## HfZrTiNi3PdAs4 (space group Pm)
DFT-r2SCAN results
electronic density of states N(E$_F$) with SO coupling: 0.13 per eV per atom

## Ti3NiPt2Ga2Al (space group Amm2)
DFT-r2SCAN results
electronic density of states N(E$_F$) with SO coupling: 0.24 per eV per atom

## CuAu4Zn2Al (space group R-3m)
DFT-r2SCAN results
electronic density of states N(E$_F$) with SO coupling: 0.25 per eV per atom

## Ga5 Hf1 Sc4 (space group P4/mmm)
DFT-r2SCAN results
electronic density of states N(E$_F$) with SO coupling: 0.59 per eV per atom